First-principles data

compound; space group; system; functional; result
rhombohedral La2PdCuO6; R-3; +3% biaxial strain in (0001), no Poisson relaxation; MACE-MPA-0 (machine-learned potential); "ΔE vs. the undeformed cell 23.34 meV/atom; mean in-plane stress σ∥ (positive = tensile) 9.350 GPa"
trigonal PbGe2Se2Te; P3m1; -; r²SCAN; atomic volume 27.1 Å³/atom